First-principles data

Crystal & Space group & Case & Functional & Remark & Result \\
\hline
regular Ge-Ge bond with added F near the interface of GeO2 on Ge(001) & - & z = 1.1 Å into Ge, with z = 0 at interface 1 & TASK & one site in one model; shallow levels aren't counted & thermodynamically stable charge state with the Fermi level at the Ge valence band maximum 1 e; stable charge state with the Fermi level at the conduction band minimum of Ge -1 e \\
short-circuited metal-ferroelectric-metal capacitor with (001)-oriented Pca21 Hf0.5Zr0.5O2 and RuAl(110) electrodes & - & 8 cation planes thick, ordered alloy, CsCl-type RuAl strained to fit the film, abrupt single-domain model, polarization counted from cubic fluorite, with 1/2 O added and 1/2 H added for each outermost cation at its top interface, polarized away from the top interface & PBEsol with a finer k-mesh on r²SCAN+rVV10 geometries & not checked against measurements; includes any change in the interface's reconstruction & energy change from the stoichiometric interface relative to O2 and H2 at 0 K, uncorrected -3.95 eV per OH added \\
dissociation of adsorbed Co(CO)3(NO) into adsorbed Co(CO)3 and NO on mixed Co/Si-terminated CoSi(100) precovered with 20.5 cobalt atoms per nm² & - & supercell area of 1.17 nm² & harmonic transition-state theory on optB88-vdW//rev-vdW-DF2 & the same calculation in rev-vdW-DF2 missed its lab check on clean surfaces' barriers; an adsorbed state may be short-lived; it may split as it lands; may be too fast, as any rise to the separated fragments isn't counted & log10(kf/s⁻¹) at 200 °C 11.5; log10(kf/s⁻¹) at 300 °C 11.9; log10(kf/s⁻¹) at 400 °C 12.2 \\
aqueous oxidation of the Si-H bond of Si-H at a corner of a ten-atom cage cut from silicon and capped with H, as on a (111) face (a cluster model of silicon) by H2O2 with F⁻ & - & 1 mol dm⁻³ preassociated etchant, 3 further water molecules treated explicitly, oxidation in more than one elementary step & ωB97M-V/C-PCM//B3LYP-D4 & this method missed its lab check & Gibbs energy change ΔG for forming the prereaction complex from the separated reactants at 25 °C 33.1 kJ/mol; Gibbs free energy of the first transition state (Si-O bond formation and 2 H transfers) relative to the separated reactants at 25 °C 84.2 kJ/mol; ΔG of the adduct intermediate with respect to the separate reactants at 25 °C 72.2 kJ/mol; Gibbs energy at 25 °C of the second activated complex (formation of H–O, scission of Si–H and O–O, transfer of hydrogen) taking the separated reactants as zero 127.6 kJ/mol; ΔGPC relative to isolated reactants (T = 25 °C) -381.8 kJ/mol \\
zinc-blende GaAs & - & N_As–O_As complex, charge 0, spin 1/2, about Cs symmetry, nucleus: Ga with 1 N at 2.07 Å and 2 As at 2.55 Å, with the most spin & r²SCAN on HSE06 geometries & this charge is never the stable one & site spin magnetisation (Voronoi-cell integration) 0.400 electrons \\
4H-SiC & - & Nb_C, 4H phase, Nb displaced from the quasi-cubic C site on relaxation, +2 charge state with 1 unpaired spin & PBEsol (partly with r²SCAN force constants) + T-matrix & not checked against measurements; the defect's scattering is probably a little low; a charged defect's resonance can depend on the cell's size; leaves out scattering by the defect's spin or reorientation; from a small supercell, whose images affect the defect strongly & lowest frequency of resonant phonon scattering, identified from phase shifts, sharp or broad 4.2 THz \\
amorphous multicomponent oxide with In, Ga and Zn cations in a mole ratio of 2:3:1 & - & O atom (bonded to 1 In and 2 Ga; 3.86 Å from the defect) at interstitial H (charge +1; as a hydroxyl; nearest metals Zn at 2.3 Å, Zn at 2.4 Å, Ga at 2.4 Å, Ga at 2.5 Å and In at 3.0 Å) & LAK on r²SCAN geometries & such values missed their lab check; a learned potential made the glass & ¹⁷O NMR quadrupolar coupling parameter C_Q 3.66 MHz \\
CdSe & F-43m & cleavage on the (100) plane, cleaved between atomic layers 1.53 Å apart, one surface Se-terminated and the other Cd-terminated & DFT (r2SCAN) & on a k-mesh that may miss the band edges & theoretical energy gap Eg with the separation across the cleavage plane rigidly increased by 0.15 Å 0.97 eV; theoretical energy gap Eg with the separation across the cleavage plane rigidly increased by 0.3 Å 0.86 eV; theoretical energy gap Eg with the separation across the cleavage plane rigidly increased by 0.45 Å 0.70 eV; theoretical energy gap Eg with the separation across the cleavage plane rigidly increased by 0.6 Å 0.49 eV; theoretical energy gap Eg with the separation across the cleavage plane rigidly increased by 0.8 Å 0.17 eV; theoretical energy gap Eg with the separation across the cleavage plane rigidly increased by 0.97 Å 0.00 eV \\
H3O⁺-assisted cleavage of the Si–N bond by HF in water for the SiF3-N(CH3)2 cluster model of SiCN & - & associative mechanism, 3 additional explicit waters, preformed etchant complex at 1 mol/L & PBE0-D3(BJ)/SMD//B3LYP-D4 & this method missed its lab check; ωB97M-V's Si-N barriers are far below those from measured etch rates & free energy of activation ΔG_act (25 °C, max. rise from reactants or any prior minimum) 73.2 kJ/mol; decadic logarithm of the Eyring–Polanyi rate per bond in s⁻¹ at 25 °C with the pre-formed etchant complex at 1 mol dm⁻³ 0.0 \\
β-Ga2O3 & - & In_Ga–Zn_Ga complex, charge 0, spin 1/2, on the Ga site with 4 O at a mean 1.84 Å and the Ga site with 6 O at a mean 2.00 Å, about Cs symmetry, nucleus: In with 6 O at 2.07 to 2.20 Å, part of the defect, 3.7 Å from the atom with the most spin & PBEsol on HSE06 geometries & the isotropic part lacks core polarization & A_iso(¹¹⁵In) -15.9 MHz; ¹¹⁵In dipolar hyperfine coupling T (A∥ = A_iso + 2T) -0.72 MHz \\
amorphous multicomponent oxide with In, Ga and Zn cations in a mole ratio of 2:1:3 & - & In atom (bonded to 5 O; 2.96 Å from the defect) at an O vacancy (charge 0; the missing O was bonded to 1 In, 1 Ga and 1 Zn; nearest metals Ga at 1.7 Å, Zn at 1.7 Å, In at 2.2 Å, In at 3.0 Å and Zn at 3.3 Å) & DFT (r2SCAN) & not checked against measurements; a learned potential made the glass; with the core hole its sign may differ & ΔEB(In 1s, initial state) with respect to the pristine-film In average 0.08 eV; change in the atom's initial-state In 1s binding energy on introducing the defect 0.05 eV \\
AuAl2 & Fm-3m & free-standing 0.8 nm thick (100) film, 5 atomic planes, both outermost planes Al, [011] transport at 300 K & RPBE on rescaled r²SCAN geometries & not checked against measurements & ballistic conductance per unit width for a Fermi level shift of -0.2 eV 9.20 G₀/nm; ballistic conductance per unit width for a Fermi level shift of -0.1 eV 9.93 G₀/nm; ballistic conductance per unit width for a Fermi level shift of +0.1 eV 9.94 G₀/nm; ballistic conductance per unit width for a Fermi level shift of +0.2 eV 9.84 G₀/nm \\